{"formula": "MoPt7N16", "sg": "P1", "case": "close pair", "xc": "PBEsol", "remark": "doubtful", "pairwise interaction energy ΔE_int (positive = repulsive) [eV]": -1.072}
{"formula": "Sr2Ba4O5N", "sg": "C2, monoclinic", "case": "close pair", "xc": "HSE06", "remark": "doubtful: it includes the strain energy of another functional's geometry", "pairwise interaction energy ΔE_int (positive = repulsive) [eV]": 0.340}
{"formula": "CdAl5Co6Si3", "sg": "C2/m, monoclinic", "case": "close pair", "xc": "HSE06", "remark": "doubtful: it includes the strain energy of another functional's geometry", "pairwise interaction energy ΔE_int (positive = repulsive) [eV]": -0.268}
{"formula": "Ag3Ni6NbTi5", "sg": "Cm, monoclinic", "case": "far pair", "xc": "HSE06", "remark": "doubtful: it includes the strain energy of another functional's geometry", "pairwise interaction energy ΔE_int (positive = repulsive) [eV]": -0.007}
{"formula": "Hf15Te10Br2", "sg": "Cm, monoclinic", "case": "middle pair", "xc": "r2SCAN+rVV10", "remark": "doubtful: it includes the strain energy of another functional's geometry", "pairwise interaction energy ΔE_int (positive = repulsive) [eV]": -0.019}
{"formula": "ordered Cu2ZnSiTe0.5Se3.5", "sg": "P1, triclinic", "case": "close pair", "xc": "MACE-MPA-0 (machine-learned potential)", "remark": "doubtful: the cells may differ in a second way, such as a distortion that only some of them made, so their differences needn't come from the stated change", "pairwise interaction energy ΔE_int (positive = repulsive) [eV]": 0.082}
{"formula": "Ca4Pt8Al5GaSi2", "sg": "Cmm2", "case": "far pair", "xc": "MACE-MPA-0 (machine-learned potential)", "pairwise interaction energy ΔE_int (positive = repulsive) [eV]": -0.002}
{"formula": "Nb2HgTl5S8", "sg": "C2, monoclinic", "case": "close pair", "xc": "rMS-RPBEl", "remark": "doubtful: it includes the strain energy of another functional's geometry", "pairwise interaction energy ΔE_int (positive = repulsive) [eV]": -0.930}